Computed values

Task: estimate the PET-OMAD-S (machine-learned potential) result for CaMgC₄ in Cm, #8.
Answer: formation energy 0.30 eV/atom

Task: estimate the DFT-PBE result for Mg₂CdZn₃O₆ in Pm, #6.
Answer: mean electron effective mass 0.20 m_e

Q: What does DFT-PBEsol give for the (101) surface of SrBaH4 in P4/mmm (14.1 Å film)?
A: The ionization energy is 4.00 eV.

Q: What does DFT-PBEsol give for L12 Co₃Pd?
A: The density is 10.18 g/cm³, the mean distance to the nearest neighbour is 2.537 Å, the lattice constant a is 3.588 Å, the mean distance from Pd to its 12 nearest neighbours is 2.537 Å and the mean distance from Co to its 12 nearest neighbours is 2.537 Å.